Computed values

compound  symmetry  method  calculated band gap [eV]  measured
K5Ag3O4  Fmm2  HSE  2.85  -
Li2IrSn2  I4_1/amd  r²SCAN  0.00  -
Al9O3N7  R3m  r²SCAN  0.11  -
ordered TlBr0.25Cl0.75  Pmmm  r2SCAN+rVV10  2.13  -
Rb2K2PtSe5  Pmma  r2SCAN+rVV10  1.20  -
ordered RuSe0.5S1.5  P2_1  HSE  1.49  -
rock-salt SnS  Fm-3m  GGA-PBE  0.00  SnS (Pnma): band gap = 1.07 eV
Ag2WO4 (silver tungstate)  Cm  HSE  2.26  Ag2WO4 (β): optical gap = 2.93 eV (powder, UV-vis diffuse reflectance)
Si3I6Cl2  C2  rev-vdW-DF2  1.63  -
LiY4Sn4  P21/c  GGA-PBE  0.00  -
Fr2LiIr(CN)6  Fm-3m  HSE  6.46  -
LiSc7Mg2  P-6m2  GGA-PBE  0.00  -
Rb3Fe2F7  I4/mmm  r2SCAN+U  3.25  -
BaNiF4 (barium nickel fluoride)  Cmc2_1  HSE  6.16  -
YFe(BO3)2  R32  r2SCAN+U  2.80  -
IrVO4  P21  HSE  0.51  -